DFT results

Task: estimate the derived from AMSET without the carriers' screening of phonons (r2SCAN's bands fitted to HSE06's, with spin-orbit coupling), and from the phonons' Boltzmann equation (r2SCAN+rVV10) result for Sn₂Se₃ in Pnma.
Answer: peak figure of merit with electrons at 600 K for the lattice scaled from 300 K 1.134

Q: What does derived from AMSET without the carriers' screening of phonons (r2SCAN's bands fitted to HSE06's, with spin-orbit coupling), and from the phonons' Boltzmann equation (r2SCAN+rVV10) give for MgSnAsP in Cc (temperature: 300)?
A: The peak figure of merit with electrons at 600 K for the lattice scaled from 300 K is 0.077.

Task: estimate the derived from AMSET without the carriers' screening of phonons (r2SCAN's bands fitted to HSE06's, with spin-orbit coupling), and from the phonons' Boltzmann equation (r2SCAN+rVV10) result for ordered Mg₀.₂₅Cd₀.₇₅Te in Amm2.
Answer: peak figure of merit with electrons at 600 K for the lattice scaled from 300 K 0.142

Q: What does derived from AMSET without the carriers' screening of phonons (r2SCAN's bands fitted to HSE06's, with spin-orbit coupling), and from the phonons' Boltzmann equation (r2SCAN+rVV10) give for Sr₂CaP₂ in Cmc2₁?
A: The peak figure of merit with electrons at 600 K for the lattice scaled from 300 K is 0.16.

Q: What does derived from AMSET without the carriers' screening of phonons (r2SCAN's bands fitted to HSE06's, with spin-orbit coupling), and from the phonons' Boltzmann equation (r2SCAN+rVV10) give for Mg2HgTe3 in Cc?
A: The peak figure of merit with electrons at 600 K for the lattice scaled from 300 K is 0.293.

Q: What does derived from AMSET without the carriers' screening of phonons (r2SCAN's bands fitted to HSE06's, with spin-orbit coupling), and from the phonons' Boltzmann equation (r2SCAN+rVV10) give for MgHg₂Te₃ in Cc?
A: The peak figure of merit with electrons at 600 K for the lattice scaled from 300 K is 0.761.

Q: What does derived from AMSET without the carriers' screening of phonons (r2SCAN's bands fitted to HSE06's, with spin-orbit coupling), and from the phonons' Boltzmann equation (r2SCAN+rVV10) give for MgCd₂Se₃ in Imm2?
A: The peak figure of merit with electrons at 600 K for the lattice scaled from 300 K is 0.091.

Q: What does derived from AMSET without the carriers' screening of phonons (r2SCAN's bands fitted to HSE06's, with spin-orbit coupling), and from the phonons' Boltzmann equation (r2SCAN) give for AgCuIn₁₀S₁₆ in P-4m2?
A: The peak figure of merit with electrons at 600 K for the lattice scaled from 300 K is 0.153.

Task: estimate the derived from AMSET without the carriers' screening of phonons (r2SCAN's bands fitted to HSE06's, with spin-orbit coupling), and from the phonons' Boltzmann equation (r2SCAN) result for AgCd₂AlS₄ in I-42m.
Answer: peak figure of merit with electrons at 600 K for the lattice scaled from 300 K 0.193

Task: estimate the derived from AMSET without the carriers' screening of phonons (r2SCAN's bands fitted to HSE06's, with spin-orbit coupling), and from the phonons' Boltzmann equation (r2SCAN+rVV10) result for HgIn₂S₄ in Fd-3m.
Answer: peak figure of merit with electrons at 600 K for the lattice scaled from 300 K 0.174

Q: What does derived from AMSET without the carriers' screening of phonons (r2SCAN's bands fitted to HSE06's, with spin-orbit coupling), and from the phonons' Boltzmann equation (r2SCAN) give for Li₄Ca₃P₄ in Immm?
A: The peak figure of merit with electrons at 600 K for the lattice scaled from 300 K is 0.1989.

Q: What does derived from AMSET without the carriers' screening of phonons (r2SCAN's bands fitted to HSE06's, with spin-orbit coupling), and from the phonons' Boltzmann equation (r2SCAN+rVV10) give for ordered Hg₀.₂₅Cd₀.₇₅Se in P-43m?
A: The peak figure of merit with electrons at 600 K for the lattice scaled from 300 K is 0.321.

Q: What does derived from AMSET without the carriers' screening of phonons (r2SCAN's bands fitted to HSE06's, with spin-orbit coupling), and from the phonons' Boltzmann equation (r2SCAN) give for ordered Sn₀.₅Ge₀.₅O₂ in Cmmm?
A: The peak figure of merit with electrons at 600 K for the lattice scaled from 300 K is 0.0076.

Q: What does derived from AMSET without the carriers' screening of phonons (r2SCAN's bands fitted to HSE06's, with spin-orbit coupling), and from the phonons' Boltzmann equation (r2SCAN+rVV10) give for NaBiGeTe₃ in P3m1?
A: The peak figure of merit with electrons at 600 K for the lattice scaled from 300 K is 0.618.

Task: estimate the derived from AMSET without the carriers' screening of phonons (r2SCAN's bands fitted to HSE06's, with spin-orbit coupling), and from the phonons' Boltzmann equation (r2SCAN+rVV10) result for KAgZrTe₃ in P2₁/m.
Answer: peak figure of merit with electrons at 600 K for the lattice scaled from 300 K 0.391

Task: estimate the derived from AMSET without the carriers' screening of phonons (r2SCAN's bands fitted to HSE06's, with spin-orbit coupling), and from the phonons' Boltzmann equation (r2SCAN) result for HgBeSe₂ in I-42d.
Answer: peak figure of merit with electrons at 600 K for the lattice scaled from 300 K 0.221

Task: estimate the derived from AMSET without the carriers' screening of phonons (r2SCAN's bands fitted to HSE06's, with spin-orbit coupling), and from the phonons' Boltzmann equation (r2SCAN+rVV10) result for Zn3TeS2 in Fdd2.
Answer: peak figure of merit with electrons at 600 K for the lattice scaled from 300 K 0.050

Q: What does derived from AMSET without the carriers' screening of phonons (r2SCAN's bands fitted to HSE06's, with spin-orbit coupling), and from the phonons' Boltzmann equation (r2SCAN+rVV10) give for CaHgCd₂Se₄ in I-42m?
A: The peak figure of merit with electrons at 600 K for the lattice scaled from 300 K is 0.411.

Task: estimate the derived from AMSET without the carriers' screening of phonons (r2SCAN's bands fitted to HSE06's, with spin-orbit coupling), and from the phonons' Boltzmann equation (r2SCAN+rVV10) result for ordered Hg₀.₁₂₅Cd₀.₈₇₅Te in F-43m.
Answer: peak figure of merit with electrons at 600 K for the lattice scaled from 300 K 0.292

Q: What does derived from AMSET without the carriers' screening of phonons (r2SCAN's bands fitted to HSE06's, with spin-orbit coupling), and from the phonons' Boltzmann equation (r2SCAN+rVV10) give for AgCdAlTe₃ in I-42d (temperature: 300)?
A: The peak figure of merit with electrons at 600 K for the lattice scaled from 300 K is 0.337.

Q: What does derived from AMSET without the carriers' screening of phonons (r2SCAN's bands fitted to HSE06's, with spin-orbit coupling), and from the phonons' Boltzmann equation (r2SCAN+rVV10) give for MgCdTe2 in P-4m2?
A: The peak figure of merit with electrons at 600 K for the lattice scaled from 300 K is 0.099.

Task: estimate the derived from AMSET without the carriers' screening of phonons (r2SCAN's bands fitted to HSE06's, with spin-orbit coupling), and from the phonons' Boltzmann equation (r2SCAN) result for Cu₂ZnGeTeS₃ in Cm.
Answer: peak figure of merit with electrons at 600 K for the lattice scaled from 300 K 0.211

Task: estimate the derived from AMSET without the carriers' screening of phonons (r2SCAN's bands fitted to HSE06's, with spin-orbit coupling), and from the phonons' Boltzmann equation (r2SCAN) result for chalcopyrite MgSiAs₂.
Answer: peak figure of merit with electrons at 600 K for the lattice scaled from 300 K 0.1

Q: What does derived from AMSET without the carriers' screening of phonons (r2SCAN's bands fitted to HSE06's, with spin-orbit coupling), and from the phonons' Boltzmann equation (r2SCAN+rVV10) give for Sb2TeS2 in C2/m?
A: The peak figure of merit with electrons at 600 K for the lattice scaled from 300 K is 0.365.